Computed values

GGA-PBEsol run on GaNiLu [P6̄m2] finished: formation energy per atom = -0.6 eV per atom
GGA-PBEsol run on GaMoZrHf [P4mm] finished: formation energy per atom = -0.4 eV per atom
GGA-PBEsol run on Ni₃MoNb₂Ti₆ [Cmmm] (remark: doubtful: it relaxed to a cell whose proportions differ from the given one's by over 8%) finished: formation energy per atom = -0.2 eV per atom
LAK run on SnPbGeSi [I212121] (remark: doubtful: it includes the strain energy of another functional's geometry) finished: formation energy per atom = 0.2 eV per atom
PBEsol+D3 run on ordered GaAlSTe₀.₅Se₁.₅ [P1] finished: formation energy per atom = -0.7 eV per atom
r2SCAN+D4 run on CuLaBaSe₄ [I4mm] finished: formation energy per atom = -1.6 eV per atom
GGA-PBEsol run on AlGa₂PSb₂ [P3m1] finished: formation energy per atom = -0.2 eV per atom
OFR2 run on Al₃InLa [I4mm] finished: formation energy per atom = -0.4 eV per atom
LDA run on Ag₄AlTa [F4̄3m] (remark: doubtful: it includes the strain energy of another functional's geometry) finished: formation energy per atom = 0.5 eV per atom
r²SCAN run on PbRhNb [F4̄3m] finished: formation energy per atom = -0.3 eV per atom
GGA-PBEsol run on Rb₂FCl [R3̄m] finished: formation energy per atom = -2.3 eV per atom
LDA run on Zn₃Pb₂S₂Se₃ [R3m] finished: formation energy per atom = -0.5 eV per atom
r²SCAN run on PtW [P4/nmm] finished: formation energy per atom = -0.2 eV per atom
GGA-PBEsol run on BaCa2Pb3S6 [C2/m] finished: formation energy per atom = -1.3 eV per atom
GGA-PBEsol run on PdTiS₂ [R3̄m] finished: formation energy per atom = -1.0 eV per atom
HSE run on Ag₂Li₄La [I4/mmm] (remark: doubtful: it includes the strain energy of another functional's geometry) finished: formation energy per atom = -0.1 eV per atom
r2SCAN+SOC run on MgAu2Al [P63/mmc] finished: formation energy per atom = -0.6 eV per atom
HSE run on HgBeS₂ [Pmc2₁] finished: formation energy per atom = -0.7 eV per atom
optB86b-vdW run on La2Y2TeSe3At4 [Cm] (remark: doubtful: it includes the strain energy of another functional's geometry) finished: formation energy per atom = -1.6 eV per atom
optB88-vdW run on Pd₇V [I4/mmm] (remark: doubtful: it includes the strain energy of another functional's geometry) finished: formation energy per atom = -0.2 eV per atom
MACE-MPA-0+D3(BJ) (machine-learned potential) run on ordered Cd₀.₂₅Hg₀.₂₅Zn₀.₅Te [P4̄2m] finished: formation energy per atom = -0.3 eV per atom
HSE run on BiInBa₂O₆ [Fm3̄m] finished: formation energy per atom = -2.0 eV per atom
HSE06+D3(BJ) run on SiSe2F5 [C2/m] (remark: doubtful: it includes the strain energy of another functional's geometry) finished: formation energy per atom = -2.2 eV per atom
LDA run on ordered Mg₀.₂₅Cd₀.₇₅Se₀.₂₅Te₀.₇₅ [R3m] (remark: doubtful: it includes the strain energy of another functional's geometry) finished: formation energy per atom = -0.5 eV per atom